Simulation summary

unsupported 5-cation-layer (111) slab cleaved from ferroelectric o-HfO2 (Pca21), c-axis polarization, per 45 Å² cell: 1 extra F⁻ on the positive side, 1 F in place of O on the negative side; r2SCAN+rVV10 (remark: not checked against measurements); eff. coordination no., cation layer 1 from the positive-polarization side 5.9; eff. coordination no., cation layer 2 from the positive-polarization side 6.8; eff. coordination no., cation layer 3 from the positive-polarization side 6.8; eff. coordination no., cation layer 4 from the positive-polarization side 6.8; eff. coordination no., cation layer 5 from the positive-polarization side 5.9